First-principles data

1. freestanding Hf0.5Zr0.5O2 membrane with (001) faces and 6 cation layers, derived from the tetragonal P42/nmc polymorph, alternating Hf/Zr planes, coverage of 2 O_ads (peroxo) per 26 Å² per side, indexed to a 3.6 × 3.6 × 5.2 Å cell: r2SCAN+rVV10 (remark: not checked against measurements) change from the bulk in the spacing between cation layers 1 and 2 (counted from the surface, mean of both faces) 0.7 %, change from the bulk in the spacing between cation layers 2 and 3 (counted from the surface, mean of both faces) 0.3 %, change from the bulk in the spacing between cation layers 3 and 4 (counted from the surface, mean of both faces) 0.3 %
2. a free-standing (110) film of 12 cation layers cut from cubic (Fm-3m) ZrO2, bare, held to its symmetry: r2SCAN+rVV10 (remark: this method missed its lab check; keeps its phase only while its symmetry is held) change from the bulk in the spacing between cation layers 1 and 2 (counted from the surface, mean of both faces) -23.4 %, change from the bulk in the spacing between cation layers 2 and 3 (counted from the surface, mean of both faces) 15.9 %, change from the bulk in the spacing between cation layers 3 and 4 (counted from the surface, mean of both faces) -8.0 %, change from the bulk in the spacing between cation layers 4 and 5 (counted from the surface, mean of both faces) 5.2 %, change from the bulk in the spacing between cation layers 5 and 6 (counted from the surface, mean of both faces) -3.3 %, change from the bulk in the spacing between cation layers 6 and 7 (counted from the surface, mean of both faces) 3.0 %
3. freestanding HfO2 membrane with (001) faces and 6 cation layers, derived from the tetragonal P42/nmc polymorph, Miller indices based on a 3.6 × 3.6 × 5.2 Å unit cell, each surface carrying 2 extra O in peroxide form per 25 Å² cell: r2SCAN+rVV10 (remark: not checked against measurements; it may have no barrier to the lower form; only metastable) change from the bulk in the spacing between cation layers 1 and 2 (counted from the face with the higher vacuum level) 1.9 %, change from the bulk in the spacing between cation layers 2 and 3 (counted from the face with the higher vacuum level) 0.9 %, change from the bulk in the spacing between cation layers 3 and 4 (counted from the face with the higher vacuum level) 0.3 %, change from the bulk in the spacing between cation layers 4 and 5 (counted from the face with the higher vacuum level) 0.2 %, change from the bulk in the spacing between cation layers 5 and 6 (counted from the face with the higher vacuum level) -0.2 %